DFT results

Neutral Mn_i in MnAu5Cu (space group P4/mmm) (relative to the pure elements, supercell of 28 atoms) was studied in MACE-MPA-0 (machine-learned potential), where its formation energy equals -0.3 eV.